DFT results

compound	symmetry	system	functional	remark	E_surf [J/m^2]
(101) AcZnAsO surface	P4/nmm	11.3 Å film	PET-MAD-S 1.6 (machine-learned potential)	-	0.80
(100) Nb3WMo2 surface	Cmmm	4.5 Å film	DFT-r2SCAN	doubtful: the cells may differ in a second way, such as a distortion that only some of them made, so their differences needn't come from the stated change	2.75